First-principles data

| formula | symmetry | system | functional | remark | result |
|---|---|---|---|---|---|
| Cl-covered Pt(110) at a coverage of 1.1 Cl atoms/nm², starting from the clean surface | - | cell area 0.87 nm² | rev-vdW-DF2//r2SCAN+rVV10 | its electronic state is in doubt; r2SCAN+rVV10 missed its lab check on level shifts; r2SCAN+rVV10's magnetism here may be an artefact | work function Φ 5.65 eV; ΔΦ relative to the unmodified surface 0.08 eV |
| pseudomorphic lead on tungsten (100) | - | 2 ML thick | r2SCAN+rVV10 | the slab's magnetism may be an artefact | work function Φ 3.63 eV; d_min(first layer–W_sub) 3.02 Å; net Bader charge per atom of the first layer -0.13 e; magnitude of the Hirshfeld spin population N↑ − N↓ per atom in the top layer 0.00 Bohr magnetons |
| copper dialuminide (CuAl2) | I4/mcm, tetragonal | free-standing (100) nanofilm (thickness 2.9 nm), atomic layers: 29, termination: Al on both faces, as-cut spacing to next Al layer: 1.09 Å | r2SCAN meta-GGA | this method missed its lab check on elements' work functions | work function 4.53 eV |
| (110) facet of RhAl, Al/Rh-terminated, with adsorbed Al(CH3) | - | A = 1.01 nm² | rev-vdW-DF2 | - | φ (coverage 8.9 nm⁻²) 3.90 eV; average Bader charge per adsorbate at a coverage of 8.9 nm⁻² 0.93 e |
| overlayer of C6H6 on the Mo/N-terminated (001) surface of β-Mo2N | - | A = 1.08 nm² | rev-vdW-DF2 | - | φ (coverage 0.9 nm⁻²) 3.86 eV; average Bader charge per adsorbate at a coverage of 0.9 nm⁻² -0.86 e; φ (coverage 1.9 nm⁻²) 3.79 eV; average Bader charge per adsorbate at a coverage of 1.9 nm⁻² -0.89 e |
| layer of Cl adatoms on the Si-terminated (10-12) surface of TaSi2 | - | A = 1.53 nm² | rev-vdW-DF2 | the surface itself rearranges; may be far too high, as forms that rebuild the surface were set aside | φ (coverage 10.5 nm⁻²) 5.49 eV; average Bader charge per adsorbate at a coverage of 10.5 nm⁻² -0.67 e |
| bare TiN(100) | - | full inhibitor layer of imidazole (bound by imidazole → C3H3N2* + ½ H2), 1.78 nm² cell, 3.9 molecules per nm² | r2SCAN+rVV10 | - | work function Φ 5.37 eV |
| zirconium nitride (ZrN) | Fm-3m, cubic | free-standing (100) nanofilm (thickness 1.83 nm), 8-atomic-layer-thick film | r2SCAN meta-GGA | this method missed its lab check on elements' work functions | work function 2.11 eV |
| tantalum nitride (TaN) | P-6m2, hexagonal | free-standing (0001) nanofilm (thickness 1.88 nm), atomic layers: 13, termination: Ta on both faces | r2SCAN meta-GGA | this method missed its lab check on elements' work functions; magnetic here, unlike the bulk, perhaps spuriously | work function 5.14 eV |
| initially bare Ir(111), after adsorbing 11.8 I per nm² | - | 0.76 nm² cell | RPBE//r2SCAN+rVV10 | a rebuilt layer, which a real surface needn't reach; r2SCAN+rVV10 missed its lab check on level shifts | work function Φ 5.97 eV; ΔΦ relative to the unmodified surface 0.61 eV |
| N-covered Cu(111) at a coverage of 13.7 N atoms/nm², starting from the clean surface | - | cell area 0.66 nm² | RPBE//r2SCAN+rVV10 | a rebuilt layer, which a real surface needn't reach; r2SCAN+rVV10 missed its lab check on level shifts | work function Φ 4.75 eV; ΔΦ relative to the unmodified surface 0.08 eV |
| pseudomorphic Ag overlayer on clean ZrN(100) | - | 2 ML thick | r2SCAN+rVV10 | - | work function Φ 3.95 eV; d_min(first layer–N_sub) 2.34 Å; net Bader charge per atom of the first layer -0.13 e; magnitude of the Hirshfeld spin population N↑ − N↓ per atom in the top layer 0.00 Bohr magnetons; ε_d − E_F (top layer) -4.36 eV |
| adlayer of chd on Ru/Si-terminated CsCl-type RuSi(110) | - | 1.7 nm² cell, chd: 1,3-cyclohexadiene | rev-vdW-DF2 | at best metastable in rev-vdW-DF2; a forced packing, past saturation | φ (coverage 4.1 nm⁻²) 3.21 eV; average Bader charge per adsorbate at a coverage of 4.1 nm⁻² -0.17 e |
| pseudomorphic gold on a single layer of MoS2 | - | 1 ML film | r2SCAN+rVV10 | - | work function Φ 6.08 eV; d_min(first layer–S_sub) 2.68 Å; net Bader charge per atom of the first layer 0.01 e; magnitude of the Hirshfeld spin population N↑ − N↓ per atom in the top layer 0.00 Bohr magnetons; ε_d − E_F (top layer) -2.56 eV |
| NiSi2 | Fm-3m | free-standing 0.47 nm diameter [110] nanowire, 5 atoms per repeat, as Ni2Si3 | r2SCAN meta-GGA | this method missed its lab check on elements' work functions; magnetic here, unlike the bulk, perhaps spuriously | work function 4.58 eV |
| titanium disilicide (TiSi2) | Fddd, orthorhombic | free-standing (111) nanofilm (thickness 1.98 nm), 32-atomic-layer slab, Si termination on both sides, each truncated 0.28 Å above the underlying Si layer, axes chosen so that a < b < c | r2SCAN meta-GGA | this method missed its lab check on elements' work functions; partly reconstructed from the ideal cut | work function 5.04 eV |
| H-covered Al(110) at a coverage of 26.7 H atoms/nm², starting from the clean surface | - | cell area 0.90 nm² | r2SCAN+rVV10 | a rebuilt layer, which a real surface needn't reach; this method missed its lab check on level shifts | work function Φ 3.32 eV; ΔΦ relative to the unmodified surface -0.86 eV |
| pseudomorphic Al on Ag(100) | - | 3 monolayers | r2SCAN+rVV10 | - | work function Φ 4.50 eV; d_min(first layer–Ag_sub) 2.80 Å; net Bader charge per atom of the first layer 0.36 e; magnitude of the Hirshfeld spin population N↑ − N↓ per atom in the top layer 0.00 Bohr magnetons |
| PtAl | P213 | free-standing 0.8 nm diameter [110] nanowire, 24 atoms per repeat, as Al12Pt12 | RPBE on rescaled r2SCAN geometries | this method missed its lab check on elements' work functions | work function 4.54 eV |
| AlIr | Pm-3m, cubic | free-standing (110) nanofilm (thickness 1.06 nm), 5 atomic planes, ordered array of 7.9 Cl adatoms per nm² on the upper surface | PBEsol on rescaled r2SCAN geometries | this method missed its lab check on elements' work functions | work function Φ averaged over both faces 5.12 eV |
| F adlayer on the mixed Hf/N-terminated HfN(100) surface | - | A = 1.03 nm² | rev-vdW-DF2 | the surface itself rearranges; the program warned about an electronic state | φ (coverage 13.6 nm⁻²) 6.62 eV; average Bader charge per adsorbate at a coverage of 13.6 nm⁻² -0.68 e; φ (coverage 15.6 nm⁻²) 6.49 eV; average Bader charge per adsorbate at a coverage of 15.6 nm⁻² -0.68 e |
| adlayer of SiH on the Si-terminated (110) surface of Mo5Si3 | - | A = 1.01 nm² | rev-vdW-DF2 | - | φ (coverage 9.9 nm⁻²) 4.23 eV; average Bader charge per adsorbate at a coverage of 9.9 nm⁻² 0.00 e; φ (coverage 10.9 nm⁻²) 4.39 eV; average Bader charge per adsorbate at a coverage of 10.9 nm⁻² 0.00 e; φ (coverage 11.9 nm⁻²) 4.54 eV; average Bader charge per adsorbate at a coverage of 11.9 nm⁻² 0.01 e |
| cobalt disilicide (CoSi2) | Fm-3m, cubic | free-standing (111) nanofilm (thickness 0.92 nm), 9-atomic-layer slab, Si-terminated on both sides, unrelaxed spacing of 0.77 Å to the subsurface Co layer | r2SCAN meta-GGA | this method missed its lab check on elements' work functions | work function 5.35 eV |
| rhodium (Rh) | Fm-3m, cubic | free-standing (100) nanofilm (thickness 0.19 nm), 1-atomic-layer slab | RPBE on rescaled r2SCAN geometries | this method missed its lab check on elements' work functions | work function 5.22 eV |